First-principles data

ordered GeS0.5Se1.5 (C2) ((001) plane strained biaxially by -2.4%) was studied in SevenNet-0 (machine-learned potential), where its energy difference ΔE with respect to the unstrained lattice equals 2.916 meV per atom and its average in-plane stress (σ_xx + σ_yy)/2 (tensile > 0) equals -0.701 GPa.
Within PET-OMat-S (machine-learned potential), Mg3ZnSn2O8 (R-3m) (+0.8% uniaxial strain along [0001]) is found to have an energy difference ΔE with respect to the unstrained lattice of 0.493 meV per atom and a tension-positive uniaxial stress of 1.756 GPa.
MgAl3 (Cmmm) ((001) plane strained biaxially by -3%) was studied in MACE-MPA-0 (machine-learned potential), where its energy difference ΔE with respect to the unstrained lattice equals 11.34 meV per atom and its average in-plane stress (σ_xx + σ_yy)/2 (tensile > 0) equals -3.320 GPa.
NbW2MoS8 (P3m1) ((0001) plane strained biaxially by +1.6%) was studied in PBE+D3(BJ), where its energy difference ΔE with respect to the unstrained lattice equals 7.370 meV per atom and its average in-plane stress (σ_xx + σ_yy)/2 (tensile > 0) equals 4.271 GPa.
Within PET-OMAD-S (machine-learned potential), ordered Ge1.5Si1.5N4 (Pm) ((001) plane strained biaxially by -0.8%) is found to have an energy difference ΔE with respect to the unstrained lattice of 1.761 meV per atom and an average in-plane stress (σ_xx + σ_yy)/2 (tensile > 0) of -3.109 GPa.
SnSi2O6 (C2) ((001) plane strained biaxially by -0.8%) was studied in rigid-ion Morse (force field) (remark: doubtful: it relaxed to a cell whose proportions differ from the given one's by over 8%), where its energy difference ΔE with respect to the unstrained lattice equals 0.374 meV per atom and its average in-plane stress (σ_xx + σ_yy)/2 (tensile > 0) equals -0.484 GPa.
SiO2 (P6222) (+1% biaxial strain in the (11-20) plane) was studied in r2SCAN+D4, where its energy difference ΔE with respect to the unstrained lattice equals 1.657 meV per atom and its average in-plane stress (σ_xx + σ_yy)/2 (tensile > 0) equals 2.189 GPa.
Ga2Al2SnO8 (C2/m) (+1% biaxial strain in the (100) plane) was studied in PET-OMat-S (machine-learned potential), where its energy difference ΔE with respect to the unstrained lattice equals 2.140 meV per atom and its average in-plane stress (σ_xx + σ_yy)/2 (tensile > 0) equals 3.001 GPa.
Re3S4Cl (P-1) (+3% biaxial (001) strain at constant perpendicular cell length) was studied in PET-OMAD-S+D3(BJ) (machine-learned potential), where its energy difference ΔE with respect to the unstrained lattice equals 15.38 meV per atom and its average in-plane stress (σ_xx + σ_yy)/2 (tensile > 0) equals 3.852 GPa.
Within MACE-MPA-0 (machine-learned potential), ordered Mg0.25Cd0.25Zn0.5O (Pm) (-1% strain applied along the [001] axis) is found to have an energy difference ΔE with respect to the unstrained lattice of 0.395 meV per atom and a tension-positive uniaxial stress of -0.937 GPa.
Within DFT-LDA, VTa2NbC4 (Pmm2) (uniaxial [100] strain of -2.25%, laterally clamped) is found to have an energy difference ΔE with respect to the unstrained lattice of 10.87 meV per atom and a tension-positive uniaxial stress of -14.96 GPa.
TiHf2O6 (C222) (strained +2.4% in shear between [100] and [010]) was studied in rev-vdW-DF2+U (remark: doubtful: it includes the strain energy of another functional's geometry), where its energy difference ΔE with respect to the unstrained lattice equals 0.588 meV per atom.
Within DFT-LDA, YSc2In2N5 (R3m) ((0001) plane strained biaxially by +2.4%) (remark: doubtful) is found to have an energy difference ΔE with respect to the unstrained lattice of 17.77 meV per atom.
Within rev-vdW-DF2, hexagonal BN (-1.6% strain applied along the [11-20] axis) is found to have an energy difference ΔE with respect to the unstrained lattice of 6.265 meV per atom and a tension-positive uniaxial stress of -13.92 GPa.
Hg6ZnSeTe6 (R3m) (+2% strain applied along the [0001] axis) was studied in DFT (PBEsol), where its energy difference ΔE with respect to the unstrained lattice equals 2.291 meV per atom and its tension-positive uniaxial stress equals 1.146 GPa.
Within DFT-LDA, ordered SnS1.75Se0.25 (R3m) ((10-10) plane strained biaxially by -1.6%) is found to have an energy difference ΔE with respect to the unstrained lattice of 3.706 meV per atom and an average in-plane stress (σ_xx + σ_yy)/2 (tensile > 0) of -1.589 GPa.
AgCu2Al (Imm2) (-1.6% strain applied along the [001] axis) was studied in EAM (force field), where its energy difference ΔE with respect to the unstrained lattice equals 0.465 meV per atom and its tension-positive uniaxial stress equals -0.611 GPa.
Within PET-OMat-S (machine-learned potential), thortveitite-type Mn2V2O7 ((100) plane strained biaxially by +2%) is found to have an energy difference ΔE with respect to the unstrained lattice of 3.467 meV per atom and an average in-plane stress (σ_xx + σ_yy)/2 (tensile > 0) of 2.157 GPa.
Within MACE-MPA-0 (machine-learned potential), ordered Ga0.6Al0.4Sb (R3m) (-1.5% strain applied along the [1-100] axis) is found to have an energy difference ΔE with respect to the unstrained lattice of 1.476 meV per atom and a tension-positive uniaxial stress of -1.046 GPa.
LaPt4In (F-43m) (+1% biaxial (001) strain at constant perpendicular cell length) was studied in MACE-MPA-0 (machine-learned potential), where its energy difference ΔE with respect to the unstrained lattice equals 3.657 meV per atom and its average in-plane stress (σ_xx + σ_yy)/2 (tensile > 0) equals 2.938 GPa.
L10 AuCu (P4/mmm) ((001) plane strained biaxially by +0.5%) was studied in PET-OMat-S (machine-learned potential) (remark: doubtful: it relaxed to a cell whose proportions differ from the given one's by over 8%), where its energy difference ΔE with respect to the unstrained lattice equals 0.090 meV per atom and its average in-plane stress (σ_xx + σ_yy)/2 (tensile > 0) equals 0.187 GPa.
Within PET-OMat-S (machine-learned potential), β-NaFeO2-type MgSiN2 ((001) plane strained biaxially by -0.8%) is found to have an energy difference ΔE with respect to the unstrained lattice of 1.711 meV per atom and an average in-plane stress (σ_xx + σ_yy)/2 (tensile > 0) of -3.207 GPa.
ordered GaTe0.25Se0.75 (P3m1) (strained +2.25% in shear between [1-100] and [0001]) was studied in PET-OMat-S+D3(BJ) (machine-learned potential), where its energy difference ΔE with respect to the unstrained lattice equals 0.347 meV per atom and its shear component of the stress tensor equals 0.195 GPa.
Within MACE-MPA-0 (machine-learned potential), SrAl2HfO6 (Imm2) ((001) plane strained biaxially by +1.6%) is found to have an energy difference ΔE with respect to the unstrained lattice of 5.027 meV per atom and an average in-plane stress (σ_xx + σ_yy)/2 (tensile > 0) of 4.610 GPa.
Within SevenNet-0 (machine-learned potential), W2MoN3 (Imm2) ((001) plane strained biaxially by +1.2%) is found to have an energy difference ΔE with respect to the unstrained lattice of 4.818 meV per atom and an average in-plane stress (σ_xx + σ_yy)/2 (tensile > 0) of 6.090 GPa.
grattarolaite (Fe3PO7) (R3m) (+2.4% biaxial strain in the (0001) plane) was studied in PET-OMat-S (machine-learned potential) (remark: not the ground state), where its energy difference ΔE with respect to the unstrained lattice equals 7.618 meV per atom and its average in-plane stress (σ_xx + σ_yy)/2 (tensile > 0) equals 4.238 GPa.
ordered Na3.5Li0.5B2O5 (P1) ((001) plane strained biaxially by +1%) was studied in SevenNet-l3i5 (machine-learned potential), where its energy difference ΔE with respect to the unstrained lattice equals 0.413 meV per atom and its average in-plane stress (σ_xx + σ_yy)/2 (tensile > 0) equals 0.555 GPa.
CrMoN2 (Pmm2) (-1.5% biaxial (001) strain at constant perpendicular cell length) was studied in SevenNet-0 (machine-learned potential), where its energy difference ΔE with respect to the unstrained lattice equals 11.27 meV per atom and its average in-plane stress (σ_xx + σ_yy)/2 (tensile > 0) equals -13.20 GPa.
Mo3CrS4Se4 (P3m1) (+0.8% strain applied along the [11-20] axis) was studied in rVV10, where its energy difference ΔE with respect to the unstrained lattice equals 0.590 meV per atom and its tension-positive uniaxial stress equals 1.244 GPa.
Within DFT (PBEsol), ordered AlTa0.5Nb0.5O4 (Cm) (+2% strain applied along the [100] axis) is found to have an energy difference ΔE with respect to the unstrained lattice of 2.481 meV per atom and a tension-positive uniaxial stress of 3.427 GPa.
Within PET-OMat-S (machine-learned potential), TaVMoO8 (Cm) (+2% uniaxial strain along [001], other dimensions held) is found to have an energy difference ΔE with respect to the unstrained lattice of 1.801 meV per atom and a tension-positive uniaxial stress of 1.911 GPa.
CoNi7Al8 (Pmmm) ((001) plane strained biaxially by +0.5%) was studied in EAM (force field), where its energy difference ΔE with respect to the unstrained lattice equals 0.275 meV per atom and its average in-plane stress (σ_xx + σ_yy)/2 (tensile > 0) equals 0.767 GPa.